## intermetallic Co5Al6 (space group Immm), -0.8% uniaxial strain along [100]
MEAM (force field) results
volume: 12 Å³/atom